Calculations on GeNb2SiSb2 in P-4m2 with r²SCAN-L yield a DOS within ~0.4 eV of EF of 0.244 states/eV per atom.
Calculations on BaLa2Se3 in P-3m1 (+3.6% shear strain between [11-20] and [0001]) with r2SCAN meta-GGA yield an average nearest-neighbor distance ⟨dNN⟩ of 3.059 Å, a shortest center-to-vertex distance in the La coordination polyhedron of 3.014 Å and a longest La bond length in the first coordination shell of 3.142 Å.
Calculations on damiaoite (In2Pt) (-2.4% biaxial strain in the (111) plane) with PET-OMAD-S (machine-learned potential) (remark: without LO-TO splitting) yield a highest Γ-point phonon frequency of 147 cm^-1.
Calculations on Li2KRbSe2 in P4mm (-3% biaxial strain in the (110) plane) with DFT-LDA (remark: without LO-TO splitting) yield a highest Γ-point phonon frequency of 386 cm^-1.
Calculations on SiN in Pnnm with AFQMC yield a cohesive energy of the solid of 5.778 eV per atom.
With PET-OMat-S (machine-learned potential), we obtain for Zn2CdHgS3Se in Amm2 (+1.5% biaxial strain in the (100) plane) (remark: without LO-TO splitting) a highest Γ-point phonon frequency of 274 cm^-1.
With r2SCAN meta-GGA, we obtain for Ba2MgCl6 in P-62m an effective mass of electrons of 0.57 m₀.
With HSE06+D3(BJ), we obtain for 2H-TaS2 in P63/mmc (+1.5% uniaxial strain along [1-100]) a DOS within ~0.2 eV of EF of 0.607 states/eV per atom, a strain energy Es of 2.416 meV per atom and an axial stress under uniaxial loading (tensile positive) of 3.016 GPa.
With LDA+SOC, we obtain for HfGeS in P4/nmm a DOS within ~0.2 eV of EF of 0.169 states/eV per atom.
Calculations on MoTi4 in C2/m with GGA-PBEsol yield a bulk elastic modulus of 132 GPa.
With GGA-PBEsol, we obtain for PdNb6Mo in I4/mmm a bulk elastic modulus of 203 GPa.
With DFT-LDA, we obtain for CuSr2O3 in Immm (-1.2% biaxial strain in the (001) plane) a DOS within ~0.2 eV of EF of 0.121 states/eV per atom.
Calculations on ordered ZnSe0.8Te0.2 in R3m with Stillinger-Weber (force field) yield a G_VRH of 31.42 GPa, a polycrystalline Young's modulus (Hill) of 82.62 GPa, a second-order elastic constant C11 of 137.7 GPa, a second-order elastic constant C12 of 61.76 GPa, a second-order elastic constant C13 of 44.94 GPa and a second-order elastic constant C33 of 102.8 GPa.
Calculations on HfZnO3 in R3c (-0.75% uniaxial strain along [1-100]) with r2SCAN meta-GGA yield a volume of 11.5 Å³/atom.
Calculations on AsSe3S2F in P1 with HSE06+D3(BJ) (remark: doubtful: the cell and its end members may not have kept one structure) yield an energy of mixing ΔE_mix (reference states: AsS5F and AsSe5F, both in space group P1) of 10.35 meV per atom.
Calculations on Ba2AuP in Fm-3m with GGA-PBEsol (remark: doubtful) yield an average ε∞ of 20.09, a Tr(κL)/3 at 300 K of 1.025 W m-1 K-1, an isotropic average of the lattice thermal conductivity tensor at 300 K in the absence of isotopic disorder of 1.026 W m-1 K-1 and a directionally averaged long-wavelength refractive index of 4.483.